DFT results

MACE-MPA-0 (machine-learned potential) predicts that CaPtMnSi₂ [I4̄m2] has a Hill-averaged shear modulus GH of 58.87 GPa, an isotropic Young's modulus in the Voigt–Reuss–Hill (VRH) scheme of 147.9 GPa, a second-order elastic constant C11 of 176.3 GPa, a second-order elastic constant C12 of 47.91 GPa, a second-order elastic constant C13 of 72.89 GPa and a second-order elastic constant C33 of 171.3 GPa.
PBEsol predicts that ScNbAl₄ [F4̄3m] has a Hill-averaged shear modulus GH of 97.76 GPa, an isotropic Young's modulus in the Voigt–Reuss–Hill (VRH) scheme of 230.3 GPa, a second-order elastic constant C11 of 257.1 GPa, a second-order elastic constant C12 of 50.34 GPa, a second-order elastic constant C44 of 94.20 GPa and a Poisson's ratio from the Hill-averaged bulk and shear moduli of 0.178.
rVV10 gives RbTaOBr₄ [C2] a Hill-averaged shear modulus GH of 14.10 GPa, an isotropic Young's modulus in the Voigt–Reuss–Hill (VRH) scheme of 34.67 GPa and a Poisson's ratio from the Hill-averaged bulk and shear moduli of 0.230.
PET-OMat-S (machine-learned potential) gives W₂Ru₃Ir₃ [P6̄m2] a Hill-averaged shear modulus GH of 178.9 GPa, an isotropic Young's modulus in the Voigt–Reuss–Hill (VRH) scheme of 450.9 GPa, a second-order elastic constant C11 of 552.7 GPa, a second-order elastic constant C12 of 189.1 GPa, a second-order elastic constant C13 of 180.7 GPa and a second-order elastic constant C33 of 616.2 GPa.
PET-MAD-S 1.6+D3(BJ) (machine-learned potential) predicts that InRhF₆ [R3̄] has a Hill-averaged shear modulus GH of 28.18 GPa, an isotropic Young's modulus in the Voigt–Reuss–Hill (VRH) scheme of 71.33 GPa, a second-order elastic constant C11 of 77.34 GPa, a second-order elastic constant C12 of 20.60 GPa, a second-order elastic constant C13 of 45.46 GPa and a second-order elastic constant C33 of 96.75 GPa.
MACE-MPA-0 (machine-learned potential) predicts that Na₂SrPbCl₆ [R3] has a Hill-averaged shear modulus GH of 8.64 GPa, an isotropic Young's modulus in the Voigt–Reuss–Hill (VRH) scheme of 22.65 GPa, a second-order elastic constant C11 of 30.98 GPa, a second-order elastic constant C12 of 15.28 GPa, a second-order elastic constant C13 of 14.49 GPa and a second-order elastic constant C33 of 29.57 GPa.
PET-OMat-S (machine-learned potential) gives TlMgYCl₆ [P312] a Hill-averaged shear modulus GH of 7.19 GPa, an isotropic Young's modulus in the Voigt–Reuss–Hill (VRH) scheme of 18.87 GPa, a second-order elastic constant C11 of 36.38 GPa, a second-order elastic constant C12 of 17.46 GPa, a second-order elastic constant C13 of 11.19 GPa and a second-order elastic constant C33 of 16.16 GPa.
PET-OMat-S (machine-learned potential) predicts that Ti4RuPd [P4/mmm] has a Hill-averaged shear modulus GH of 64.68 GPa, an isotropic Young's modulus in the Voigt–Reuss–Hill (VRH) scheme of 169.1 GPa, a second-order elastic constant C11 of 242.7 GPa, a second-order elastic constant C12 of 103.6 GPa, a second-order elastic constant C13 of 110.1 GPa and a second-order elastic constant C33 of 188.9 GPa.
PBEsol predicts that zinc hexafluorotitanate (ZnTiF₆) [Fm3̄m] has a Hill-averaged shear modulus GH of 34.85 GPa, an isotropic Young's modulus in the Voigt–Reuss–Hill (VRH) scheme of 92.82 GPa, a second-order elastic constant C11 of 191.3 GPa, a second-order elastic constant C12 of 42.33 GPa and a second-order elastic constant C44 of 19.79 GPa.
PET-OMat-S (machine-learned potential) predicts that MgZrRhIn [F4̄3m] has a Hill-averaged shear modulus GH of 31.62 GPa, an isotropic Young's modulus in the Voigt–Reuss–Hill (VRH) scheme of 86.20 GPa, a second-order elastic constant C11 of 128.2 GPa, a second-order elastic constant C12 of 93.38 GPa, a second-order elastic constant C44 of 47.14 GPa and a Poisson's ratio from the Hill-averaged bulk and shear moduli of 0.363.
PET-OMAD-S (machine-learned potential) gives RuRh₃Al₄ [P4/mmm] a Hill-averaged shear modulus GH of 107.8 GPa, an isotropic Young's modulus in the Voigt–Reuss–Hill (VRH) scheme of 272.6 GPa, a second-order elastic constant C11 of 324.6 GPa, a second-order elastic constant C12 of 130.9 GPa, a second-order elastic constant C13 of 124.8 GPa and a second-order elastic constant C33 of 329.9 GPa.
SevenNet-0 (machine-learned potential) gives Na₄PdPtSe₄ [Cm] a Hill-averaged shear modulus GH of 10.57 GPa, an isotropic Young's modulus in the Voigt–Reuss–Hill (VRH) scheme of 28.39 GPa, a highest Gamma-point phonon wavenumber of the calculated cell of 199.0 cm^-1, a Poisson's ratio from the Hill-averaged bulk and shear moduli of 0.343, a longitudinal sound speed in the polycrystalline material of 2.957 km s⁻¹ and a transverse elastic wave velocity in the polycrystal of 1.446 km s⁻¹.
PET-OMAD-S (machine-learned potential) predicts that TaVSn₂ [I4mm] has a Hill-averaged shear modulus GH of 40.39 GPa, an isotropic Young's modulus in the Voigt–Reuss–Hill (VRH) scheme of 106.4 GPa, a second-order elastic constant C11 of 137.9 GPa, a second-order elastic constant C12 of 91.99 GPa, a second-order elastic constant C13 of 61.19 GPa and a second-order elastic constant C33 of 165.3 GPa.
MACE-MPA-0 (machine-learned potential) gives Zn2Hf2S5O [P1] a Hill-averaged shear modulus GH of 29.47 GPa, an isotropic Young's modulus in the Voigt–Reuss–Hill (VRH) scheme of 74.98 GPa, a highest Gamma-point phonon wavenumber of the calculated cell of 631.9 cm^-1, a Poisson's ratio from the Hill-averaged bulk and shear moduli of 0.272, a longitudinal sound speed in the polycrystalline material of 4.101 km s⁻¹ and a transverse elastic wave velocity in the polycrystal of 2.294 km s⁻¹.
PET-OMat-S (machine-learned potential) gives ordered Cd₀.₅Hg₀.₂₅Zn₀.₂₅Se [Cm] a Hill-averaged shear modulus GH of 17.25 GPa, an isotropic Young's modulus in the Voigt–Reuss–Hill (VRH) scheme of 45.97 GPa, a Poisson's ratio from the Hill-averaged bulk and shear moduli of 0.332, a longitudinal sound speed in the polycrystalline material of 3.415 km s⁻¹, a transverse elastic wave velocity in the polycrystal of 1.712 km s⁻¹ and a Debye temperature derived from elastic moduli of 187.3 K.
PET-OMat-S (machine-learned potential) predicts that ordered Sr₀.₅Ca₁.₅Rh₃Mg [R3m] has a Hill-averaged shear modulus GH of 30.66 GPa, an isotropic Young's modulus in the Voigt–Reuss–Hill (VRH) scheme of 82.14 GPa, a highest Gamma-point phonon wavenumber of the calculated cell of 325.9 cm^-1, an energy relative to the composition-weighted average of Ca₂Rh₃Mg and Sr₂Rh₃Mg in their R3̄m forms of 4.398 meV/atom, a Poisson's ratio from the Hill-averaged bulk and shear moduli of 0.340 and a longitudinal sound speed in the polycrystalline material of 4.500 km s⁻¹.
PET-OMat-S (machine-learned potential) predicts that MgCuAgSiSe4 [I-4] has a Hill-averaged shear modulus GH of 19.37 GPa, an isotropic Young's modulus in the Voigt–Reuss–Hill (VRH) scheme of 51.97 GPa, a highest Gamma-point phonon wavenumber of the calculated cell of 388.0 cm^-1, an energy relative to the composition-weighted average of MgCu₂SiSe₄ and MgAg₂SiSe₄ in their I4̄2m forms of 4.537 meV/atom, a Poisson's ratio from the Hill-averaged bulk and shear moduli of 0.341 and a longitudinal sound speed in the polycrystalline material of 4.154 km s⁻¹.
PET-MAD-S 1.6 (machine-learned potential) gives Cu₂ScAlO₄ [R3̄m] (1 + 1 superlattice) a Hill-averaged shear modulus GH of 64.60 GPa, an isotropic Young's modulus in the Voigt–Reuss–Hill (VRH) scheme of 171.2 GPa, a second-order elastic constant C11 of 244.4 GPa, a second-order elastic constant C12 of 85.80 GPa, a second-order elastic constant C13 of 96.05 GPa and a second-order elastic constant C33 of 501.5 GPa.
MACE-MPA-0 (machine-learned potential) predicts that TaPdCu [P6̄m2] has a Hill-averaged shear modulus GH of 63.04 GPa, an isotropic Young's modulus in the Voigt–Reuss–Hill (VRH) scheme of 170.4 GPa, a second-order elastic constant C11 of 316.0 GPa, a second-order elastic constant C12 of 166.2 GPa, a second-order elastic constant C13 of 97.97 GPa and a second-order elastic constant C33 of 364.8 GPa.
PET-OMAD-S (machine-learned potential) gives ordered In₀.₇₅Al₀.₂₅Sb₀.₂₅P₀.₇₅ [Pm] a Hill-averaged shear modulus GH of 24.93 GPa, an isotropic Young's modulus in the Voigt–Reuss–Hill (VRH) scheme of 65.68 GPa, a highest Gamma-point phonon wavenumber of the calculated cell of 383.0 cm^-1, a Poisson's ratio from the Hill-averaged bulk and shear moduli of 0.318, an empirically predicted hardness HV of 3.764 GPa and a longitudinal sound speed in the polycrystalline material of 4.463 km s⁻¹.
PET-OMAD-S+D3(BJ) (machine-learned potential) predicts that ordered Hg₀.₂Zn₀.₈S₀.₂Se₀.₈ [I4̄m2] has a Hill-averaged shear modulus GH of 24.55 GPa, an isotropic Young's modulus in the Voigt–Reuss–Hill (VRH) scheme of 65.70 GPa, a second-order elastic constant C11 of 106.5 GPa, a second-order elastic constant C12 of 36.75 GPa, a second-order elastic constant C13 of 58.10 GPa and a second-order elastic constant C33 of 88.77 GPa.
PET-OMAD-S (machine-learned potential) gives Ba₂Au₃Si [Pmm2] a Hill-averaged shear modulus GH of 19.85 GPa, an isotropic Young's modulus in the Voigt–Reuss–Hill (VRH) scheme of 52.93 GPa, a Poisson's ratio from the Hill-averaged bulk and shear moduli of 0.333, a longitudinal sound speed in the polycrystalline material of 2.943 km s⁻¹, a transverse elastic wave velocity in the polycrystal of 1.472 km s⁻¹ and a Debye temperature derived from elastic moduli of 163.9 K.
SevenNet-0 (machine-learned potential) predicts that ordered Sr₁.₅Ca₀.₅Ga [P4/mmm] has a Hill-averaged shear modulus GH of 8.85 GPa, an isotropic Young's modulus in the Voigt–Reuss–Hill (VRH) scheme of 23.45 GPa, a second-order elastic constant C11 of 33.51 GPa, a second-order elastic constant C12 of 17.76 GPa, a second-order elastic constant C13 of 18.44 GPa and a second-order elastic constant C33 of 25.87 GPa.
SevenNet-0 (machine-learned potential) predicts that Sc₄SbS₄ [I4/m] has a Hill-averaged shear modulus GH of 29.70 GPa, an isotropic Young's modulus in the Voigt–Reuss–Hill (VRH) scheme of 77.47 GPa, a second-order elastic constant C11 of 113.6 GPa, a second-order elastic constant C12 of 35.24 GPa, a second-order elastic constant C13 of 37.06 GPa and a second-order elastic constant C33 of 153.2 GPa.
MACE-MPA-0+D3(BJ) (machine-learned potential) predicts that YAlCl₆ [C2] has a Hill-averaged shear modulus GH of 7.82 GPa, an isotropic Young's modulus in the Voigt–Reuss–Hill (VRH) scheme of 19.78 GPa and a Poisson's ratio from the Hill-averaged bulk and shear moduli of 0.265.
MACE-MPA-0 (machine-learned potential) predicts that BeCu₂I₄ [I4̄2m] has a Hill-averaged shear modulus GH of 11.82 GPa, an isotropic Young's modulus in the Voigt–Reuss–Hill (VRH) scheme of 30.10 GPa, a second-order elastic constant C11 of 30.39 GPa, a second-order elastic constant C12 of 14.09 GPa, a second-order elastic constant C13 of 18.96 GPa and a second-order elastic constant C33 of 36.97 GPa.
PET-OMAD-S (machine-learned potential) gives ordered Cd₀.₅Zn₀.₅Se₀.₂₅S₀.₇₅ [C2] a Hill-averaged shear modulus GH of 23.45 GPa, an isotropic Young's modulus in the Voigt–Reuss–Hill (VRH) scheme of 62.76 GPa, a Poisson's ratio from the Hill-averaged bulk and shear moduli of 0.338, a longitudinal sound speed in the polycrystalline material of 4.429 km s⁻¹, a transverse elastic wave velocity in the polycrystal of 2.191 km s⁻¹ and a Debye temperature derived from elastic moduli of 259.2 K.
MACE-MPA-0 (machine-learned potential) predicts that ordered Mg₀.₅Cd₀.₅O [I4̄2d] has a Hill-averaged shear modulus GH of 31.49 GPa, an isotropic Young's modulus in the Voigt–Reuss–Hill (VRH) scheme of 85.20 GPa, a second-order elastic constant C11 of 123.1 GPa, a second-order elastic constant C12 of 87.40 GPa, a second-order elastic constant C13 of 85.32 GPa and a second-order elastic constant C33 of 109.4 GPa.
MACE-MPA-0 (machine-learned potential) gives SrMgZnIn2 [I-4m2] a Hill-averaged shear modulus GH of 13.38 GPa, an isotropic Young's modulus in the Voigt–Reuss–Hill (VRH) scheme of 35.62 GPa, a second-order elastic constant C11 of 43.49 GPa, a second-order elastic constant C12 of 29.10 GPa, a second-order elastic constant C13 of 29.09 GPa and a second-order elastic constant C33 of 57.36 GPa.
PET-OMat-S (machine-learned potential) gives BaPdZn₂Si [I4mm] a Hill-averaged shear modulus GH of 23.10 GPa, an isotropic Young's modulus in the Voigt–Reuss–Hill (VRH) scheme of 61.60 GPa, a second-order elastic constant C11 of 94.47 GPa, a second-order elastic constant C12 of 29.60 GPa, a second-order elastic constant C13 of 54.43 GPa and a second-order elastic constant C33 of 95.95 GPa.
PET-MAD-S 1.6 (machine-learned potential) predicts that Y3Au2Zn [P4/mmm] has a Hill-averaged shear modulus GH of 31.15 GPa, an isotropic Young's modulus in the Voigt–Reuss–Hill (VRH) scheme of 82.24 GPa, a second-order elastic constant C11 of 116.4 GPa, a second-order elastic constant C12 of 57.90 GPa, a second-order elastic constant C13 of 57.30 GPa and a second-order elastic constant C33 of 107.6 GPa.
PET-OMAD-S (machine-learned potential) predicts that La₃AuZn₂ [P4/mmm] (remark: doubtful: it relaxed to a cell whose proportions differ from the given one's by over 8%) has a Hill-averaged shear modulus GH of 13.55 GPa, an isotropic Young's modulus in the Voigt–Reuss–Hill (VRH) scheme of 37.55 GPa, a second-order elastic constant C11 of 70.92 GPa, a second-order elastic constant C12 of 61.94 GPa, a second-order elastic constant C13 of 47.65 GPa and a second-order elastic constant C33 of 54.09 GPa.